Calculated properties

cubic ZrC (zirconium monocarbide) [Fm3̄m, no. 225], Na diffusing by the vacancy mechanism, on the Zr sublattice, in a pair with one Zr vacancy | DFT (r2SCAN) | Q_Bader(Na), lowest-energy state 0.79 e | Na magnetic moment in the lowest-energy configuration 0.05 Bohr magnetons | relaxation volume Ω_rel of the lowest-energy state -0.1 Å³ | shortest Na–C interatomic distance in the most stable configuration 2.45 Å
single interstitial Na atom in a-Ti₄₇N₃₃O₂₀, starting positions at the largest voids, after relaxation, mean over sites | DFT (r2SCAN) (remark: a learned potential made the glass) | Bader charge of Na at the transition state of the easiest hop 0.83 e | Bader volume of Na at the transition state of the easiest hop 7.1 Å³ | on-site magnetic moment of sodium at the saddle point of the lowest-activation-energy hop 0 Bohr magnetons | shortest interatomic distance to Na at the saddle point of the minimum-barrier jump 2.06 Å